Crystal; Symmetry; Case; Method; Remark; Result
Co2IrNi; P3m1; -; GGA-PBE; -; "lattice parameter a 2.616 Å; unit-cell edge length c 16.37 Å; ρ_calc 12.62 g/cc; avg. NN distance rNN 2.499 Å"
CLi; Immm; -0.75% biaxial strain in the (100) plane; GGA-PBE; -; "softest optical mode frequency at q = 0 (negative if unstable) 285.5 cm⁻¹; mean electronic dielectric constant ε∞ 3.331; static refractive index n(0) averaged over directions 1.825"
AlB3N3P; P3m1; -; GFN1-xTB (tight binding); "doubtful: it relaxed to a cell whose proportions differ from the given one's by over 8%; without LO-TO splitting"; highest-frequency Γ mode without LO–TO splitting 800 cm⁻¹
Al7Co2Cu4Ni2; P3m1; -; EAM (force field); -; "elastic stiffness coefficient c44 26.39 GPa; VRH Poisson's ratio 0.393; aggregate compressional wave velocity VP 5.122 km/s; aggregate shear-wave velocity VS 2.147 km/s; Debye temperature derived from elastic moduli 292.4 K"